Simulation summary

Formula; Case; Method; Remark; O 1s BE shift (initial state only) vs. mean O BE of the defect-free film [eV]; O 1s binding energy shift without final-state effects, relative to the same atom in the absence of the defect [eV]
a-InGaZnO₄; "O atom (bonded to 1 In and 3 Zn; 2.53 Å from the defect) at interstitial H (charge +1; as a hydroxyl; nearest metals Zn at 2.4 Å, Zn at 2.5 Å, Zn at 2.5 Å, In at 2.7 Å and Ga at 2.9 Å)"; r²SCAN; "not checked against measurements; a learned potential made the glass; without the cell's charged background, about 0.2 eV higher per unit of positive charge; with the core hole its sign may differ"; 0.02; 0.34
amorphous oxide with a metal composition of In:Ga:Zn = 2:1:2; "O atom (bonded to 2 In, 1 Ga and 1 Zn; 3.11 Å from the defect) at an O vacancy (charge 0; the missing O was bonded to 3 In and 1 Ga; nearest metals Ga at 1.6 Å, In at 1.9 Å, In at 2.4 Å, In at 2.4 Å and Ga at 3.5 Å)"; r²SCAN; "not checked against measurements; a learned potential made the glass; with the core hole its sign may differ"; 0.23; -0.18
amorphous oxide with a metal composition of In:Ga:Zn = 1:1:2; "O atom (bonded to 1 In and 2 Ga; 2.93 Å from the defect) at an O vacancy (charge +2; the missing O was bonded to 1 Ga and 2 Zn; nearest metals Zn at 2.4 Å, Zn at 2.5 Å, Ga at 3.0 Å, Zn at 3.6 Å and Zn at 3.6 Å)"; r²SCAN; "not checked against measurements; a learned potential made the glass; without the cell's charged background, about 0.2 eV higher per unit of positive charge; with the core hole its sign may differ"; 0.36; 0.36
amorphous oxide with a metal composition of In:Ga:Zn = 4:1:1; "O atom (bonded to 1 In and 2 Zn; 3.17 Å from the defect) at interstitial H (charge -1; as H on metal; nearest metals Zn at 1.7 Å, In at 2.1 Å, Ga at 2.2 Å, In at 3.2 Å and In at 3.7 Å)"; r²SCAN; "not checked against measurements; a learned potential made the glass; usually not the lowest form at this charge; includes a lasting rearrangement of the glass; without the cell's charged background, about 0.2 eV higher per unit of positive charge; with the core hole its sign may differ"; -0.05; 0.27